Within HSE06 (partly with r2SCAN force constants) + T-matrix and Boltzmann transport, In on C's site in 3C-SiC (F-43m) (charge +1, 2 unpaired electrons, no free-carrier scattering) (remark: the same calculation in r2SCAN missed its lab check on dopants that give free carriers; the defect's scattering is probably a little low; leaves out scattering by the defect's spin or reorientation; may not be converged in the phonon mesh; rough, as its electronic state depends on the k-points) is found to have a κL at 300 K with 1 × 10¹⁷ defects/cm³ of 535 W m-1 K-1, a 300 K lattice thermal conductivity at a defect density of 1E18 cm-3 of 496 W m-1 K-1, a phonon thermal conductivity at 300 K and a defect density of 1 × 10¹⁹ cm⁻³ of 346 W m-1 K-1 and a κ_latt(300 K) at a defect concentration of 1×10²⁰ cm⁻³ of 140 W m-1 K-1.
Within PBEsol (partly with r2SCAN force constants) + T-matrix and Boltzmann transport, Mn incorporated on the Ga sublattice in beta-gallium oxide (C2/m, #12) (octahedral Ga site, charge +1, 3 unpaired electrons, no free-carrier scattering, 1e20 defects/cm³, averaged over directions) (remark: the same calculation in r2SCAN missed its lab check on dopants that give free carriers; the defect's scattering is probably a little low; leaves out scattering by the defect's spin or reorientation) is found to have a phonon thermal conductivity at 300 K with mean free paths limited to 20 nm by boundary scattering of 5.53 W m-1 K-1, a phonon thermal conductivity at 300 K with mean free paths limited to 100 nm by boundary scattering of 8.96 W m-1 K-1 and a phonon thermal conductivity at 300 K with mean free paths limited to 1000 nm by boundary scattering of 13.5 W m-1 K-1.